Computed values

Compound, System, Method, Remark, Vertical level above valence band of InAs (charge +2 to +1) [eV], Relaxation energy after the vertical transition (charge +2 to +1) [eV], Vertical level above valence band of InAs (charge +1 to +2) [eV], Relaxation energy after the vertical transition (charge +1 to +2) [eV], Mass-weighted displacement ΔQ between the charge states (+2/+1) [amu^½ Å]
As_In near the interface of Al2O3 on InAs(001) with In termination, "6.8 Å into the InAs from interface 1, the upper cation-terminated (001) face of InAs against Al2O3, at a site bonded to 4 As", HSE06, one site in one model; one charge is only metastable; this method missed its lab check; includes rebonding, 0.55, 0.08, 0.04, 0.43, 8.1